First-principles data

According to r²SCAN, the (107) face of tetragonal Zr6Pd2Au intermetallic [I4/mmm] has a surface energy of 1.74 J/m².